{"formula": "tetragonal Fe₂CoNi", "sg": "P4/mmm, #123", "xc": "r²SCAN", "net spin moment [μB per atom]": 2.11}
{"formula": "orthorhombic TiPtSi₂", "sg": "Pmn2₁, #31", "xc": "GGA-PBEsol", "electronic density of states near the Fermi level (within about 0.2 eV) [states/eV per atom]": 0.430}